Task: estimate the ωB97M-V//ωB97X-D3(BJ) result for the gas-phase dissociative electron attachment e⁻ + PH(tBu) → P(tBu) + H⁻ (remark: not checked against measurements).
Answer: thermochemical reaction threshold ΔE(0 K) 2.52 eV

Task: estimate the r2SCAN+rVV10//rev-vdW-DF2 result for cleavage of hydrogen from surface-bound CH3CH, with CH2CH and H both staying adsorbed, on tetragonal MoSi2(112) terminated by silicon (remark: the same calculation in rev-vdW-DF2 missed its lab check).
Answer: activation energy (Ea) relative to the adsorbed reactant state 1.19 eV

Q: What does r2SCAN + T-matrix and Boltzmann transport give for Fe on Hf's site in monoclinic HfO2 [P21/c] (charge -1, 5 unpaired electrons, no free-carrier scattering, 1e20 defects/cm³, averaged over directions) (remark: this method missed its lab check on dopants that give free carriers; the defect's scattering is probably a little low; leaves out scattering by the defect's spin or reorientation; the host's anharmonic force constants fit less well than usual)?
A: The lattice thermal conductivity κL at 200 K is 17.6 W m-1 K-1, the lattice thermal conductivity κL at 400 K is 8.72 W m-1 K-1 and the lattice thermal conductivity κL at 600 K is 5.99 W m-1 K-1.

Q: What does DFT-PBEsol give for the (31-40)-plane 180° domain wall of wz-GaN (IDB*-type boundary kinked every 3½ cells, advancing by displacement of its kinks, biaxially strained by +3% in the plane normal to the polar axis) (remark: not checked against measurements)?
A: The DW energy is 293.8 mJ/m², the ΔE‡ for a one-step displacement of the whole domain wall, per wall area is 117.9 mJ/m² and the domain-to-domain polarization change, ΔP is 246.4 μC/cm2.

Q: What does RPBE//r2SCAN+rVV10 give for the reaction O-SiH(NMe2)2* + N2O → O-Si(NMe2)2(OH)* + N2 (oxidant's insertion; following O-H* + SiH(NMe2)3 → O-SiH(NMe2)2* + HNMe2; the grafted Si is bonded to one O of the surface) on hydroxylated α-cristobalite SiO2(101) with 4.9 single silanols per nm² (in-plane supercell area 1.63 nm²) (remark: not checked against measurements)?
A: The activation energy with respect to the adsorbed reactant is 1.71 eV, the ΔETS with reactants at infinite separation as reference is 1.86 eV, the barrier for the back reaction of the adsorbed products is 5.40 eV and the effective energy barrier including the desorption step (largest climb from any state to any later state) is 1.86 eV.

Task: estimate the DFT (LDA) result for cubic zinc-blende GaN with Zr substituted on 18.8% of the cation sites and 6.25% of the cation sites left vacant for charge compensation (fully relaxed, single Ga36Zr9N48 SQS) (remark: not checked against measurements).
Answer: a 4.523 Å

Q: What does ωB97M-V//r2SCAN+rVV10 give for the reaction OH* + aniline → NHPh* + H2O (surface group's replacement) on hydroxylated MgO(111) at a bridging OH density of 13.1 nm⁻² (in-plane supercell area 0.91 nm²) (remark: not checked against measurements; a lower path may exist; includes a rearrangement after desorption; the product isn't quite the equation's)?
A: The effective energy barrier including the desorption step (largest climb from any state to any later state) is 2.78 eV.

Q: What does vdW-DF2 give for GaCl3 on clean Ru(0001) (coverage 0.99 per nm², reacted: split into GaCl (on Ru) and 2 × Cl (on Ru), 2 Ga-Cl bonds opened) (remark: the same calculation in r2SCAN+rVV10 missed its lab check; counts from the monomer, though the vapour can be largely dimers; other products may be lower)?
A: The E_ads for reactive adsorption from the gas phase (negative if exothermic) is -3.09 eV.

Task: estimate the r2SCAN+rVV10 on rescaled rev-vdW-DF2 geometries result for hydrogen diffusion from below toward the W(110) surface (H_sub → H_ads at 1.8 atoms nm⁻², minimum-energy sites, subsurface site taken within the first 2.15 Å).
Answer: overall barrier height excluding zero-point energy 0.05 eV

Q: What does DFT-r2SCAN give for an In atom (bonded to 5 O; 2.55 Å from the defect) at interstitial H (charge -1; as a hydroxyl; nearest metals Zn at 2.4 Å, Zn at 2.5 Å, In at 2.6 Å, In at 2.6 Å and In at 3.1 Å) in amorphous 5:1:6 indium-gallium-zinc oxide (remark: not checked against measurements; a learned potential made the glass; it may ionize in a larger cell; metals trap two of the electrons, and in HSE06 such forms are almost never as stable as charge +1; includes a lasting rearrangement of the glass; without the cell's charged background, about 0.2 eV higher per unit of positive charge; with the core hole its sign may differ)?
A: The initial-state ΔBE(In 1s) vs. the In mean in the defect-free film is 0.14 eV and the initial-state chemical shift of the In 1s XPS binding energy from the same atom's defect-free value is 0.01 eV.

Task: estimate the DFT-PBEsol result for the layered Ruddlesden-Popper perovskite Sr4Ti3O10 ((001) film at -1% biaxial strain, space group Cmce, the ideal Ruddlesden-Popper cell's axes a ≤ b, single domain at 0 K and fixed strain) (remark: the same calculation in r2SCAN+rVV10 missed its lab check).
Answer: lowest principal static dielectric constant 45.8, second-largest principal static dielectric constant 155 and static dielectric constant κ along the highest-permittivity principal axis 163

Task: estimate the LAK on r2SCAN geometries result for an O atom (bonded to 3 Ga; 3.99 Å from the defect) at interstitial H (charge +1; as a hydroxyl; nearest metals Ga at 2.5 Å, In at 2.7 Å, Zn at 2.7 Å, In at 2.9 Å and Ga at 2.9 Å) in amorphous 1:2:1 indium-gallium-zinc oxide (remark: such values missed their lab check; a learned potential made the glass).
Answer: nuclear quadrupole coupling constant C_Q of ¹⁷O 5.39 MHz